First-principles data

1. Ca3Cu4MgN4 [P-4m2]: HSE06 calculated minimum direct energy gap 1.45 eV
2. tetragonal BaNi₄O₁₆SrV₄ [I4̄c2]: r²SCAN+U calculated minimum direct energy gap 3.25 eV, calculated band-gap energy (incl. SOC) 3.24 eV